IrZrSc (Pnma) / DFT-r2SCAN / real part of the relative permittivity at 633 nm: 5.9 / Im(ε) at 633 nm: 17
Zn₆Au₂Rh (C2/m) / DFT-r2SCAN / real part of the relative permittivity at 633 nm: -2.3 / Im(ε) at 633 nm: 20
PtBeSi (Pnma) / DFT-r2SCAN / real part of the relative permittivity at 633 nm: 12 / Im(ε) at 633 nm: 16
AgCu₈Ca₃ (R3m) / DFT-r2SCAN / real part of the relative permittivity at 633 nm: -9.0 / Im(ε) at 633 nm: 9.6
Pt₃B (Imm2) / DFT-r2SCAN / real part of the relative permittivity at 633 nm: -8.0 / Im(ε) at 633 nm: 17
Mg5WRh6 (Immm) / DFT-r2SCAN / real part of the relative permittivity at 633 nm: 3.0 / Im(ε) at 633 nm: 24
Sc₂GeTe (R3m) / DFT-r2SCAN / real part of the relative permittivity at 633 nm: 8.7 / Im(ε) at 633 nm: 11
InZr₂N (R-3m) / DFT-r2SCAN / real part of the relative permittivity at 633 nm: 0.38 / Im(ε) at 633 nm: 26
Cu₂RhLa₂ (C2/m) / DFT-r2SCAN / real part of the relative permittivity at 633 nm: -0.78 / Im(ε) at 633 nm: 19
ZnPd₃Sr₃ (Cmcm) / DFT-r2SCAN / real part of the relative permittivity at 633 nm: -3.0 / Im(ε) at 633 nm: 9.7
Pd₄MgLa₂As₃ (P-4m2) / DFT-r2SCAN / real part of the relative permittivity at 633 nm: 2.7 / Im(ε) at 633 nm: 14
Sr4LaSe5 (I4/mmm) / r2SCAN+rVV10 / real part of the relative permittivity at 633 nm: 3.2 / Im(ε) at 633 nm: 0.60
Ga₃PdMg₂ (Pmm2) / DFT-r2SCAN / real part of the relative permittivity at 633 nm: -9.9 / Im(ε) at 633 nm: 26
Sn₂Au₆Ge (C2/m) / DFT-r2SCAN / real part of the relative permittivity at 633 nm: -18 / Im(ε) at 633 nm: 22
ZnMoNb₁₄ (P4/mmm) / DFT-r2SCAN / real part of the relative permittivity at 633 nm: -14 / Im(ε) at 633 nm: 26
Li (Im-3m) / DFT-r2SCAN / real part of the relative permittivity at 633 nm: -11 / Im(ε) at 633 nm: 0.64
ZnRhZr₂ (P4/mmm) / DFT-r2SCAN / real part of the relative permittivity at 633 nm: -4.7 / Im(ε) at 633 nm: 23
AuPd₈Sr₃ (R-3m) / DFT-r2SCAN / real part of the relative permittivity at 633 nm: -3.6 / Im(ε) at 633 nm: 20
Zn₃Cu₂La₂ (C2/m) / DFT-r2SCAN / real part of the relative permittivity at 633 nm: -9.4 / Im(ε) at 633 nm: 22
TaFeNiIr (Pmmm) / DFT-r2SCAN / real part of the relative permittivity at 633 nm: 21 / Im(ε) at 633 nm: 39
La2Ni2Al (C2/c) / DFT-r2SCAN / real part of the relative permittivity at 633 nm: -2.1 / Im(ε) at 633 nm: 22
In₈CuSr₂ (P4/mmm) / DFT-r2SCAN / real part of the relative permittivity at 633 nm: -23 / Im(ε) at 633 nm: 18
RuMnTiHf (F-43m) / DFT-r2SCAN / real part of the relative permittivity at 633 nm: 3.3 / Im(ε) at 633 nm: 19
InIr₂Fe₄Si (P-4m2) / DFT-r2SCAN / real part of the relative permittivity at 633 nm: -2.3 / Im(ε) at 633 nm: 24
Zn₁₇La₂ (R-3m) / DFT-r2SCAN / real part of the relative permittivity at 633 nm: -3.6 / Im(ε) at 633 nm: 37
Ba2Mg3Ga (R-3m) / DFT-r2SCAN / real part of the relative permittivity at 633 nm: -7.3 / Im(ε) at 633 nm: 15
La2Pt4AlGe3 (P-4m2) / DFT-r2SCAN / real part of the relative permittivity at 633 nm: -1.4 / Im(ε) at 633 nm: 11
Mn₂Ca₂N₃ (C2/m) / DFT-r2SCAN / real part of the relative permittivity at 633 nm: 6.8 / Im(ε) at 633 nm: 14
BiAu₃Mg₂ (P4/mmm) / DFT-r2SCAN / real part of the relative permittivity at 633 nm: -18 / Im(ε) at 633 nm: 20
Au₃Pd₂Mg₄ (C2/m) / DFT-r2SCAN / real part of the relative permittivity at 633 nm: -15 / Im(ε) at 633 nm: 7.7
Al₂Pd₂NiMnTi₂ (P-4m2) / DFT-r2SCAN / real part of the relative permittivity at 633 nm: 9.3 / Im(ε) at 633 nm: 23
ZnAmPO (R-3m) / DFT-r2SCAN / real part of the relative permittivity at 633 nm: 7.9 / Im(ε) at 633 nm: 2.1